Crystal  System  Method  Remark  log₁₀ of the net reaction rate per surface site (s⁻¹) at 250 °C, side reactions ignored  log₁₀ of the net reaction rate per surface site (s⁻¹) at 400 °C, side reactions ignored  log₁₀ of the net reaction rate per surface site (s⁻¹) at 550 °C, side reactions ignored
a-SiO2 slab with 4.1 surface OH per nm²  reaction MoOF4 → MoOF3* + F* at a full inhibitor layer of acetic acid (bound by AcOH + OH* → C2H3O2* + H2O; 3.4 per nm²), less one molecule per cell,, 1.45 nm² periodic slab, gas held at 10 Pa  transition-state theory on optB88-vdW//r²SCAN+rVV10  not checked against measurements; one patch of a glass that a learned potential made; the product can fall back, so it assumes a further step that takes 1 s; the slab has a lower form; with estimated vibrations  -14.5  -14.4  -14.3